Task: estimate the DFT-r2SCAN result for the (010) surface of YGe2NbO6 (Amm2) (9.3 Å film).
Answer: electron affinity χ 3.26 eV

Q: What does HSE06+D3(BJ) give for a 2D form of Hf4S4Se6Zr (Cm, monoclinic) (1 ML)?
A: The electron affinity χ is 4.90 eV.

Q: What does DFT (LDA) give for Ag2BrCl (110) (I-42d, tetragonal) (film thickness 10.6 Å)?
A: The electron affinity χ is 5.13 eV.

Q: What does HSE06+D3(BJ) give for a 2D form of HfS4Se2Sn2 (C2/m, monoclinic) (1 ML)?
A: The electron affinity χ is 5.32 eV.